First-principles data

Task: estimate the RPBE result for a lead adatom on hafnium (0001) (remark: the same calculation in r2SCAN+rVV10 missed its lab check on metal adatoms; the slab's magnetism may be an artefact).
Answer: adsorption energy from the free atom (negative if bound) -3.356 eV

Task: estimate the GGA-PBEsol result for a tungsten adatom on tantalum (100) (remark: the same calculation in r2SCAN+rVV10 missed its lab check on metal adatoms).
Answer: adsorption energy from the free atom (negative if bound) -8.252 eV

Task: estimate the RPBE result for a single Au adatom on 3% biaxially tensile-strained Rh(111) (remark: the same calculation in r2SCAN+rVV10 missed its lab check on metal adatoms).
Answer: adsorption energy from the free atom (negative if bound) -2.503 eV

Q: What does rev-vdW-DF2 give for an isolated Sb adatom on H-covered Si(111) (H bound 1:1 to the top-layer Si atoms) (remark: not checked against measurements; it has partly or wholly broken a bond of the surface)?
A: The adsorption energy from the free atom (negative if bound) is -1.598 eV.

Task: estimate the RPBE result for an isolated Mn atom adsorbed on a bare, distorted cubic TaN(100) slab (remark: the same calculation in r2SCAN+rVV10 missed its lab check on metal adatoms; a soft, vacancy-free slab, unlike the real crystal).
Answer: adsorption energy from the free atom (negative if bound) -1.603 eV

Task: estimate the GGA-PBEsol result for a single Pt adatom on 1.5% biaxially tensile-strained Ru(0001) (remark: the same calculation in r2SCAN+rVV10 missed its lab check on metal adatoms).
Answer: adsorption energy from the free atom (negative if bound) -5.941 eV

Task: estimate the r2SCAN+rVV10 result for a boron adatom on niobium (110) (remark: not checked against measurements; the adatom is metastable, as it's lower once it enters or rearranges the surface).
Answer: adsorption energy from the free atom (negative if bound) -6.201 eV

Task: estimate the rev-vdW-DF2 result for a Cr adatom on bare GaN(10-10) (remark: the same calculation in r2SCAN+rVV10 missed its lab check on metal adatoms; the adatom is metastable, as it's lower once it enters or rearranges the surface).
Answer: adsorption energy from the free atom (negative if bound) -2.330 eV

Task: estimate the GGA-PBEsol result for a single W adatom on 1 ML pseudomorphic Rh/Ir(111) (remark: the same calculation in r2SCAN+rVV10 missed its lab check on metal adatoms; the added element's arrangement is assumed).
Answer: adsorption energy from the free atom (negative if bound) -7.134 eV

Task: estimate the RPBE result for a single Au adatom on 3% biaxially tensile-strained Cu(110) (remark: the same calculation in r2SCAN+rVV10 missed its lab check on metal adatoms).
Answer: adsorption energy from the free atom (negative if bound) -2.909 eV

Q: What does r2SCAN+rVV10 give for a single Ni adatom on Al(111) under 3% of biaxial compression (remark: this method missed its lab check on metal adatoms)?
A: The adsorption energy from the free atom (negative if bound) is -3.681 eV.

Q: What does GGA-PBEsol give for a Pt adatom on bare InAs(110) (remark: the same calculation in r2SCAN+rVV10 missed its lab check on metal adatoms; the adatom is metastable, as it's lower once it enters or rearranges the surface)?
A: The adsorption energy from the free atom (negative if bound) is -5.425 eV.